[MEAM (force field)] CoCu [P-6m2] (remark: without LO-TO splitting): top zone-centre optical mode = 230 cm⁻¹
[WC] Ti2CN [R-3m], (11-20) surface, 7.5 Å film: electron work function = 3.4 eV
[PBEsol0] LiAlH4 [Cmm2], neutral Al-site vacancy, (110)-oriented, in-plane biaxial strain of +0.75%, supercell size 48 atoms: calculated width of the largest electronic gap close to E_F = 3.739 eV, calculated energy separation between the highest filled and lowest empty states = 3.739 eV, total magnetic moment per cell = 3 μ_B, largest local spin magnetic moment μ_spin = 0.239 μ_B
[DFT (PBE)] RhAuPb4 [I422], (100) surface, 13.9 Å film: density of electronic states g(E) within roughly 0.2 eV on either side of the Fermi level = 0.505 states/eV per atom